| formula | case | method | change in zero-point energy on co-adsorption of the two molecules before they react [eV] | ΔE$_{ZPE}$ (separated reactants → separated products) [eV] |
|---|---|---|---|---|
| hydroxylated bixbyite In$_{2}$O$_{3}$(111) with 3.4 bridging OH per nm² | etch step *In + *OH + HF(g) + NH3(g) → *In-F + H2O(g) + NH3(g) (HF turning OH into H2O, with NH3 as the proton's relay), 1.78 nm² slab model | r²SCAN+rVV10 | 0.18 | 0.02 |
| α-cristobalite SiO$_{2}$(101) surface with 4.9 single silanols/nm² | etch step (*O)SiF3 + HF(g) + MeOH(g) → *OH + CH3OH(g) + SiF4(g) (HF breaking the last Si-O back bond, with MeOH as the proton's relay; once the site has reacted with 2 HF), 1.63 nm² slab model | r²SCAN+rVV10 | 0.16 | 0.07 |
| hydroxylated MgO(111), with 13.1 bridging OH per nm² | etch step *Mg + *OH + HF(g) + H2O(g) → *Mg-F + H2O(g) + H2O(g) (HF turning OH into H2O, with H2O as the proton's relay), 0.91 nm² cell | r²SCAN+rVV10 | 0.17 | 0.02 |